tetragonal Cr5Si3, (101) facet, Cr-terminated, with Si beneath
functional: r2SCAN meta-GGA
surface energy σ: 1.86 J m-2

Ag2GaAlS4 (I-4), (101) surface, ending in Ag over S, Ag, S and Ga and, on the other side, ending in S over Al
functional: r2SCAN meta-GGA
mean specific surface energy: 0.53 J m-2
mean surface stress (f_xx + f_yy)/2 (tension positive): -0.1 N/m

CaIn2O4 (Fd-3m)
functional: r2SCAN meta-GGA
E_form: -2.25 eV/atom

ordered inverse spinel O4SnZn2 (P4_122), Cl substitutional on O (ClO), 8d: 0.01, 0.26, 0.76
functional: r²SCAN with HSE06 band edges
transition level ε(1+/0) measured from the VBM: 3.23 eV
transition level ε(1+/0) measured down from the CBM: 0.03 eV

B19 MoPt, (101) facet, Mo-terminated, with Pt beneath
functional: r2SCAN meta-GGA
directionally averaged tensile surface stress: 1.7 N/m

2H-S2W (P6_3/mmc), interstitial Al atom (Al_{i}), defect formation energy minimized over growth conditions
functional: r²SCAN+rVV10 with HSE06 band edges
remark: further charges may be stable
midgap formation energy: 3.18 eV

H6HfK2 (P-62m), Al substitutional on Hf (AlHf)
functional: r²SCAN with HSE06 band edges
emission linewidth at 300 K for hole capture by the -1 charge state: 0.71 eV

GaS (R-3m), (0001) facet, S-terminated, with Ga beneath
functional: r²SCAN+rVV10
cleavage energy: 16.4 meV/Å^2
directionally averaged tensile surface stress: 0.0 N/m

scheelite-type CaMoO4 (I41/a), La on Ca's site
functional: r²SCAN with HSE06 band edges
remark: further charges may be stable
transition level ε(1+/0) measured from the VBM: 3.78 eV
transition level ε(1+/0) measured down from the CBM: 1.10 eV

AgCaSbTe3 (P2_1/m), Ca on the Ag site (CaAg)
functional: HSE06 hybrid DFT
remark: further charges may be stable
transition level ε(1+/1-) measured from the VBM: 1.19 eV
transition level ε(1+/1-) measured down from the CBM: 0.02 eV

B2Ir5Sc2Si (P4/mbm), (100) facet, B-terminated, with Ir beneath and, on the other side, Sc-terminated, with Ir beneath
functional: r2SCAN meta-GGA
mean specific surface energy: 2.53 J m-2
mean surface stress (f_xx + f_yy)/2 (tension positive): 3.3 N/m

Dy2S4Zn (Pnma), Zn on the S site (ZnS), Wyckoff 8d, x = 0.17, y = 0.52, z = 0.25, optimal growth conditions for forming this defect
functional: r²SCAN with HSE06 band edges
remark: further charges may be stable
midgap formation energy: 1.77 eV

C4H4O2N2 (P-1), neutral H-site vacancy (VH), 2i site at (0.47, 0.54, 0.75), H-rich conditions
functional: r²SCAN+rVV10
formation enthalpy: 2.23 eV

ZnGe0.375Si0.625P2 (I-42d), statistically disordered mixed crystal
functional: r2SCAN meta-GGA
E_form: -0.36 eV/atom

X1-La2O5Si, O-site vacancy (VO), Wyckoff position 4e at (0.11, 0.13, 0.95)
functional: r²SCAN with HSE06 band edges
remark: further charges may be stable
number of unpaired electrons in the +2 charge state: 0.00
number of unpaired electrons in the +1 charge state: 1
number of unpaired electrons in the 0 charge state: 0.00
number of unpaired electrons in the -1 charge state: 1

perovskite CrMn2O6Sb, (101) facet, O-terminated, with O, O and Mn2CrSb beneath
functional: r²SCAN+U
surface energy σ: 1.22 J m-2